Calculated properties

## La₄Au₂Zn₅Ag [Fmm2, no. 42]
r²SCAN+SOC results
remark: doubtful: it includes the strain energy of another functional's geometry
alloy formation enthalpy from the Pmm2 parent compounds La₂AuAg₃ and La₂AuZn₃: -5.411 meV atom⁻¹